Calculated properties

Formula	Space group	System	Functional	Result
Ni$_{2}$Pt$_{2}$GeSi	P4mm	Ni$_{Si}^{×}$, 24-atom supercell	r2SCAN meta-GGA	N(E) within ~0.4 eV of E$_{F}$ 0.393 states/eV per atom; spin polarisation near the Fermi level -36.99 %; total spin moment per cell 2.105 μ_B; largest local magnetic moment (spin contribution) 1.020 μ_B
Co$_{5}$Rh$_{4}$	I4/mmm	-	r2SCAN+rVV10	N(E) within ~0.4 eV of E$_{F}$ 0.910 states/eV per atom; spin polarisation near the Fermi level -44.33 %; largest local magnetic moment (spin contribution) 2.143 μ_B
Nb$_{2}$PdS$_{6}$	C2/m	Bi$_{S}$ (site 2 of 3), 1 in every 18 substituted	r2SCAN+D3(BJ)	N(E) within ~0.4 eV of E$_{F}$ 0.253 states/eV per atom
Ir$_{3}$Ta$_{2}$Mg$_{2}$	R$\bar{3}$m	-	TASK	N(E) within ~0.4 eV of E$_{F}$ 0.307 states/eV per atom
YCu4Ga6	P-6m2	Cd substituting for Ga (12-fold site), 1 in 18	HSE06 hybrid DFT	N(E) within ~0.4 eV of E$_{F}$ 0.268 states/eV per atom
ZnRhRuV	F$\bar{4}$3m	Mo$_{V}$, 1 in every 8 substituted	DFT (PBEsol)	N(E) within ~0.4 eV of E$_{F}$ 0.668 states/eV per atom
VPt3	Pm-3m	Ti substituting for V, 1 in 8	HSE12s	N(E) within ~0.4 eV of E$_{F}$ 0.411 states/eV per atom; spin polarisation near the Fermi level 28.78 %; total spin moment per cell 8.936 μ_B; largest local magnetic moment (spin contribution) 1.964 μ_B
Ta$_{4}$Zr$_{2}$C$_{5}$Si	Pm	Va$_{C}^{×}$ (site 4 of 5), 24-atom supercell	OFR2	N(E) within ~0.4 eV of E$_{F}$ 0.341 states/eV per atom